Simulation summary

W2Mo2S7Se (Pm), sheet, 1 layer by PBE+D3(BJ) -> calculated E$_{g}$^dir 1.726 eV